First-principles data

| crystal | space group | system | method | remark | result |
|---|---|---|---|---|---|
| the gas-phase reaction YCp2(nPr) → YCp2 + nPr | - | - | a collision-limit estimate on ωB97M(2)//PBE0-D3(BJ) | not checked against measurements | log₁₀ of the upper-bound high-pressure-limit rate coefficient in s⁻¹ at 200 °C -10.7; log₁₀ of the upper-bound high-pressure-limit rate coefficient in s⁻¹ at 300 °C -5.3; log₁₀ of the upper-bound high-pressure-limit rate coefficient in s⁻¹ at 400 °C -1.5 |
| O2(ads) on Ru(0001) with an initial EtCp coverage of 1.9 per nm² | - | slab area 1.59 × 10⁻¹⁴ cm² per cell | optB88-vdW//rev-vdW-DF2 | the same calculation in rev-vdW-DF2 missed its lab check on clean surfaces; an adsorbed state may be short-lived | E_ad (negative = bound) -2.61 eV |
| amorphous ternary oxide containing gallium and zinc in a mole ratio of 1 to 5 | - | Zn atom (bonded to 4 O at 1.93 to 2.11 Å) (the higher in coupling of 2 such), defect-free quenched configuration #1 | LAK on r2SCAN geometries | such values missed their lab check; a learned potential made the glass | QCC C_Q for Zn-67 30.0 MHz |
| N2(ads) → 2 N(ads) on Rh(111) covered with 7.9 NH nm⁻² | - | slab area 1.01 × 10⁻¹⁴ cm² per cell | RPBE//rev-vdW-DF2 | the layer rearranges into a higher form than its reference, and a lower one may exist | reverse activation barrier from the separately adsorbed products 1.66 eV; E_a,app (from the gas-phase reactant) 4.26 eV; change in transition-state energy from the clean surface, with both energies relative to the gas 1.88 eV |
| gas-phase silylation Co(tmeda)Cl2 + SiH4 → Co(tmeda)(SiH3)Cl + HCl | - | tmeda: tetramethylethylenediamine | transition-state theory with Eckart tunneling on r2SCAN-D4//ωB97X-D3(BJ) | not checked against measurements | log10 rate constant (cm3 molecule-1 s-1, 100 °C, high-P limit) -31.3; log10 rate constant (cm3 molecule-1 s-1, 200 °C, high-P limit) -27.5; log10 rate constant (cm3 molecule-1 s-1, 300 °C, high-P limit) -24.9; log10 rate constant (cm3 molecule-1 s-1, 400 °C, high-P limit) -23.0 |
| the gas-phase ion-pair formation e⁻ + CoClBr2 → CoBr2⁺ + Cl⁻ + e⁻ | - | - | CCSD(T)//ωB97X-D3(BJ) | not checked against measurements; some of this molecule's thresholds have a large triples correction; a ground state's spin is unsure | thermochemical reaction threshold ΔE(0 K) 8.55 eV |
| a-Si3N4 with 4.3 NH2/nm² and 4.3 NH/nm² | - | reaction N-H* + Ta(NtBu)(NMe2)3 → N-Ta(NtBu)(NMe2)2* + HNMe2 (Ta(NtBu)(NMe2)3 = (tert-butylimido)tris(dimethylamido)tantalum), 1.16 nm² of surface per supercell | ωB97M-V//r2SCAN+rVV10 | not checked against measurements; its edge-sharing tetrahedra may be unusually reactive; one patch of a glass that a learned potential made; the slab has a lower form | reaction energy to the adsorbed products, relative to the separated reactants -1.61 eV; overall reaction energy, separated reactants to separated products -0.95 eV; product desorption energy 0.66 eV |
| rutile stannic oxide | No. 136 | N-on-O substitution paired with a N-on-O substitution (N_O–N_O), global-minimum configuration found for each charge state | DD-r2SCAN | the supercell may bias an open shell's anisotropy; not checked against measurements | lowest principal elastic dipole moment at charge 0 (positive sign: defect expands the lattice) 5.2 eV; intermediate principal elastic dipole component, charge 0 (sign convention: positive = expansive) 8.7 eV; highest principal component of the elastic dipole tensor, P_max (charge state 0, positive for expansion of the host) 11.5 eV |
| low-density a-InGaZnO4 (ρ = 5.24 g/cm³) | - | nearest metal to an H on metal at an O vacancy holding one H (charge -1; with two electrons trapped on metals) | r2SCAN meta-GGA | such values missed their lab check; a learned potential made the glass; some sites may ionize in a larger cell; most sites are probably less stable than at charge +1 | arithmetic mean of the unsigned ⁶⁷Zn quadrupole couplings C_Q (eQV_zz/h) at 8 such zinc sites 28.4 MHz; lower end of the range of ⁶⁷Zn C_Q magnitudes across 8 sites occupied by zinc 15.7 MHz; highest absolute value of C_Q(⁶⁷Zn) across 8 Zn-occupied sites 51.8 MHz; 1σ width of the distribution of zinc-67 quadrupolar coupling (C_Q) magnitudes over 8 Zn sites 12.7 MHz |
| TiCl4 on free-standing graphene | - | molecularly adsorbed at 0.77 per nm² | RPA@PBEsol//r2SCAN+rVV10 | not checked against measurements | energy of adsorption, negative when adsorption is favorable -0.42 eV |
| the gas-phase dissociative ionization e⁻ + CBr2I2 → CBrI2 + Br⁺ + 2 e⁻ | - | - | CCSD(T)//ωB97X-D3(BJ) | - | thermochemical reaction threshold ΔE(0 K) 13.86 eV |
| thermally activated molybdenum ALD on (110)-oriented Mo with (η5-C5H5)Mo(CO)3H in the first half-cycle and CH3OH in the second | - | doses: 10 Pa for 2 s then 100 Pa for 10 s, with 5 s purges | a mean-field microkinetic model on r2SCAN+rVV10//rev-vdW-DF2 (worse than guessing on published processes) | this model missed its lab check; the model has no sink for the precursor's carbon, so any that stays limits growth; no growth of Mo, with solid C favoured; that may be false, as this functional puts deposition too far uphill; not yet steady | net GPC (Mo, 200 °C) 0.012 atoms/nm² |
| the gas-phase dissociation SiCl2(NH2)2 → SiCl(NH2)2 + Cl | - | - | r2SCAN-D4//ωB97X-D3(BJ) | not checked against measurements | bond dissociation energy at 0 K 4.81 eV |
| amorphous mixed oxide of indium, gallium and zinc in the atomic proportions 1:2:1 | - | O atom (bonded to 1 In and 2 Ga at 1.86 to 2.20 Å), defect-free quenched configuration #2 | HSE06 on r2SCAN geometries | such values missed their lab check; a learned potential made the glass | nuclear quadrupole coupling constant C_Q of ¹⁷O 6.05 MHz |
| fluorinated monoclinic HfO2(-111), with 18.3 F per nm² | - | reaction Hf(acac)2* + F* + Hacac(g) → Hf(acac)3* + HF(g) at a top Hf atom (originally bonded to already come out onto the surface, 6.3 Å from its site, and has 6 F), in a rebuilt form of the surface, 1.31 nm² cell | rev-vdW-DF2//r2SCAN+rVV10 | not checked against measurements; crowded by its periodic images; the surface has many rebuilt forms, and lower ones may exist; the surface is metastable, as it has a lower form | reaction energy ΔE for taking up the ligand 0.02 eV |
| isolated Rh atom on defective free-standing ML GaSe (one V_Se, upper face) | - | - | r2SCAN+rVV10 | not checked against measurements; leaving the opening costs more | through-plane migration barrier across the sheet from the deepest site 3.95 eV |